First-principles data

According to DFT-PBEsol, a nanosheet of VWS2Se2 has an average nearest-neighbor distance of 2.392 Å, a thickness between the outermost atoms of 3.198 Å, a cell parameter a of 3.200 Å, a unit cell dimension b of 5.549 Å and a mean distance d_avg of the 6 nearest atoms from the W site of 2.460 Å.
At the DFT-PBEsol level, Ir2PtPdSi4 [Pm] (-3.6% biaxial strain in the (001) plane, other dimensions held) shows an average nearest-neighbor distance of 2.364 Å, a minimum first-shell coordination distance d_min of Pt of 2.368 Å and a maximum first-shell Pt–neighbour separation r_max of 2.915 Å.
According to DFT-PBE, Al3AsSb2 [Imm2, orthorhombic] (with the lattice vectors of Ga3AsSb2) has an average nearest-neighbor distance of 2.560 Å and a mean distance d_avg of the 4 nearest atoms from the Al site of 2.627 Å.
According to DFT (LDA), a nanosheet of BiSbTe3 (biaxially strained in plane by +1.6%) has an average nearest-neighbor distance of 3.015 Å, a thickness between the outermost atoms of 7.293 Å, a minimum first-shell coordination distance d_min of Te of 2.951 Å and a maximum first-shell Te–neighbour separation r_max of 3.194 Å.
At the DFT-r2SCAN level, Ta4NbCr3C4 [Pm, monoclinic] (shear strain of +5.4% between the [001] and [010] directions) shows an average nearest-neighbor distance of 2.049 Å, a minimum first-shell coordination distance d_min of Cr of 1.977 Å and a maximum first-shell Cr–neighbour separation r_max of 2.071 Å.
According to DFT-PBE, a nanosheet of VNBr has an average nearest-neighbor distance of 2.173 Å, a thickness between the outermost atoms of 2.458 Å, a cell parameter a of 3.203 Å and a mean distance d_avg of the 3 nearest atoms from the V site of 1.924 Å.
According to DFT-PBE, Cd4HfSnO8 [P2/m, monoclinic] (under biaxial strain of +1% in the (010) plane, other dimensions fixed) has an average nearest-neighbor distance of 2.163 Å, a minimum first-shell coordination distance d_min of Cd of 2.273 Å and a maximum first-shell Cd–neighbour separation r_max of 2.757 Å.
At the r2SCAN+D3(BJ) level, matlockite-type BiOBr (uniaxial strain ∥ [100]: +1.5%, transverse dimensions constant) shows an average nearest-neighbor distance of 2.614 Å, a minimum first-shell coordination distance d_min of O of 2.325 Å and a maximum first-shell O–neighbour separation r_max of 2.341 Å.
At the DFT-PBE level, KYS2 [R-3m, rhombohedral] (under biaxial strain of +3% in the (0001) plane, other dimensions fixed) shows an average nearest-neighbor distance of 2.930 Å, a minimum first-shell coordination distance d_min of S of 2.812 Å and a maximum first-shell S–neighbour separation r_max of 2.812 Å.
According to DFT-PBEsol, NbMo3As4 [Pm, monoclinic] (under biaxial strain of +1% in the (001) plane, other dimensions fixed) has an average nearest-neighbor distance of 2.539 Å, a minimum first-shell coordination distance d_min of As of 2.509 Å and a maximum first-shell As–neighbour separation r_max of 3.031 Å.
At the DFT-PBEsol level, Mn3CuAs2 [P4mm, tetragonal] (uniaxial strain ∥ [110]: +3.6%, transverse dimensions constant) shows an average nearest-neighbor distance of 2.430 Å, a minimum first-shell coordination distance d_min of As of 2.422 Å and a maximum first-shell As–neighbour separation r_max of 2.711 Å.
At the PBE+D3(BJ) level, ordered W0.5Mo0.5S2 [R3m, rhombohedral] (uniaxial strain ∥ [1-100]: +1.5%, transverse dimensions constant) shows an average nearest-neighbor distance of 2.405 Å, a minimum first-shell coordination distance d_min of W of 2.408 Å and a maximum first-shell W–neighbour separation r_max of 2.419 Å.
According to DFT-PBE, MnFePd2 [Pmmm, orthorhombic] (with the lattice vectors of MnFeNi2) has an average nearest-neighbor distance of 2.525 Å and a mean distance d_avg of the 12 nearest atoms from the Pd site of 2.562 Å.
According to DFT-r2SCAN, AlB2-type NbB2 [P6/mmm, hexagonal] (uniaxial strain ∥ [1-100]: +1.5%, transverse dimensions constant) has an average nearest-neighbor distance of 2.013 Å, a minimum first-shell coordination distance d_min of B of 1.796 Å and a maximum first-shell B–neighbour separation r_max of 1.820 Å.
According to r2SCAN+D3(BJ), NbTiS4 [P-6m2, hexagonal] (shear strain of +2.25% between the [11-20] and [1-100] directions) has an average nearest-neighbor distance of 2.445 Å, a minimum first-shell coordination distance d_min of Ti of 2.425 Å and a maximum first-shell Ti–neighbour separation r_max of 2.443 Å.
At the DFT-PBEsol level, LiBaP [P-6m2] (on the lattice of LiBaAs) shows an average nearest-neighbor distance of 2.878 Å and a mean distance d_avg of the 3 nearest atoms from the P site of 2.594 Å.
At the rev-vdW-DF2 level, Pt2PAsSe6 [Cm, monoclinic] (with the lattice vectors of Ni2PAsSe6) shows an average nearest-neighbor distance of 2.409 Å and a mean distance d_avg of the 6 nearest atoms from the Pt site of 2.541 Å.
According to DFT-PBE, NaGaBiI [P63mc] (on the lattice of InGaBiI) has an average nearest-neighbor distance of 2.850 Å and a mean distance d_avg of the 4 nearest atoms from the Na site of 3.057 Å.
According to DFT-PBE, FeCoB [Ima2] (-3% biaxial strain in the (001) plane, other dimensions held) has an average nearest-neighbor distance of 2.092 Å, a minimum first-shell coordination distance d_min of Fe of 2.118 Å and a maximum first-shell Fe–neighbour separation r_max of 2.669 Å.
At the rev-vdW-DF2 level, trigonal Ge2Sb2Te5 (shear strain of +1.2% between the [0001] and [1-100] directions) shows an average nearest-neighbor distance of 2.992 Å, a minimum first-shell coordination distance d_min of Ge of 2.976 Å and a maximum first-shell Ge–neighbour separation r_max of 3.014 Å.
According to DFT-PBEsol, Pd4GeTi [P-6m2] (on the lattice of Pd4GeSn) has an average nearest-neighbor distance of 2.597 Å and a mean distance d_avg of the 11 nearest atoms from the Ti site of 2.770 Å.
According to DFT-PBEsol, GeSiCSn [Pmn2_1, orthorhombic] (uniaxial strain ∥ [100]: +3%, transverse dimensions constant) has an average nearest-neighbor distance of 2.149 Å, a minimum first-shell coordination distance d_min of Si of 1.870 Å and a maximum first-shell Si–neighbour separation r_max of 1.904 Å.
At the DFT-PBE level, L12 TaAl3 (with the lattice vectors of TaIr3) shows an average nearest-neighbor distance of 2.773 Å and a mean distance d_avg of the 12 nearest atoms from the Al site of 2.773 Å.
According to DFT-PBE, a nanosheet of P2SeS2 has an average nearest-neighbor distance of 2.180 Å, a thickness between the outermost atoms of 2.763 Å, a cell parameter a of 4.777 Å, a unit cell dimension b of 11.77 Å and a mean distance d_avg of the 3 nearest atoms from the P site of 2.206 Å.
According to DFT-PBEsol, B20 MnSi [P213] (-2.25% biaxial strain in the (001) plane, other dimensions held) has an average nearest-neighbor distance of 2.230 Å, a minimum first-shell coordination distance d_min of Mn of 2.230 Å and a maximum first-shell Mn–neighbour separation r_max of 2.730 Å.
At the DFT-PBEsol level, ordered GaP0.2As0.8 [I-4m2, tetragonal] (with the lattice vectors of Al5PAs4) shows an average nearest-neighbor distance of 2.436 Å and a mean distance d_avg of the 4 nearest atoms from the Ga site of 2.442 Å.
According to DFT-PBEsol, FeNiB2 [Amm2, orthorhombic] (under biaxial strain of +1% in the (001) plane, other dimensions fixed) has an average nearest-neighbor distance of 1.958 Å, a minimum first-shell coordination distance d_min of Fe of 2.093 Å and a maximum first-shell Fe–neighbour separation r_max of 2.148 Å.
At the DFT-PBE level, FeNi2 [Cmmm, orthorhombic] (under biaxial strain of +1.5% in the (100) plane, other dimensions fixed) shows an average nearest-neighbor distance of 2.517 Å, a minimum first-shell coordination distance d_min of Fe of 2.514 Å and a maximum first-shell Fe–neighbour separation r_max of 2.571 Å.
According to DFT-PBE, Pb4S2SeTe [P2/m] (-1.5% biaxial strain in the (001) plane, other dimensions held) has an average nearest-neighbor distance of 3.019 Å, a minimum first-shell coordination distance d_min of Pb of 2.966 Å and a maximum first-shell Pb–neighbour separation r_max of 3.178 Å.
According to PBE+D3(BJ), ordered PtS1.5Se0.5 [P3m1, trigonal] (with the lattice vectors of Sn2S3Se) has an average nearest-neighbor distance of 2.448 Å and a mean distance d_avg of the 6 nearest atoms from the Pt site of 2.453 Å.
At the PBE+D3(BJ) level, Bi2TeI [R-3m, rhombohedral] (under biaxial strain of -3.6% in the (0001) plane, other dimensions fixed) shows an average nearest-neighbor distance of 3.067 Å, a minimum first-shell coordination distance d_min of Bi of 3.001 Å and a maximum first-shell Bi–neighbour separation r_max of 3.238 Å.
At the DFT-r2SCAN level, HgSb3 [I4/mmm, tetragonal] (with the lattice vectors of HgBi3) shows an average nearest-neighbor distance of 3.391 Å and a mean distance d_avg of the 14 nearest atoms from the Sb site of 3.615 Å.